First-principles data

Crystal  Space group  Functional  ρ(300 K) for 8 nm × 8 nm wire (r2SCAN, SOC-corrected where applicable) [μΩ cm]  τ_Drude (300 K, r2SCAN, SOC-corrected where applicable) [fs]  Electron-phonon resistivity at 77 K in the Ziman approximation [μΩ cm]  Plasma energy ħω_p calculated with r2SCAN, including any SOC shift [eV]  d ln ρ_e-ph/dT at T = 300 K (r2SCAN, SOC-corrected where applicable) [% per K]  r2SCAN electrical resistivity anisotropy ratio (max/min, including any SOC correction)
KZr4Se8  R-3m, rhombohedral  r2SCAN  104.2  9.7  21.71  2.04  0.354  64.63